Mg6Zn5 in C2/m; r²SCAN; absorption cross section per particle volume (C_abs/V) for a small sphere immersed in water, 400 to 700 nm: 8.1 μm²/μm³; absorption cross section per particle volume (C_abs/V) for a small sphere immersed in water, 700 to 1350 nm: 1.8 μm²/μm³
ScWB4 in Immm; r²SCAN; absorption cross section per particle volume (C_abs/V) for a small sphere immersed in water, 400 to 700 nm: 16 μm²/μm³; absorption cross section per particle volume (C_abs/V) for a small sphere immersed in water, 700 to 1350 nm: 6.8 μm²/μm³
CaMgNi in P-62m; r²SCAN; absorption cross section per particle volume (C_abs/V) for a small sphere immersed in water, 400 to 700 nm: 19 μm²/μm³; absorption cross section per particle volume (C_abs/V) for a small sphere immersed in water, 700 to 1350 nm: 4.6 μm²/μm³
Cu3WTe4 in P-43m; r²SCAN+rVV10; absorption cross section per particle volume (C_abs/V) for a small sphere immersed in water, 400 to 700 nm: 12 μm²/μm³; absorption cross section per particle volume (C_abs/V) for a small sphere immersed in water, 700 to 1350 nm: 1.4 μm²/μm³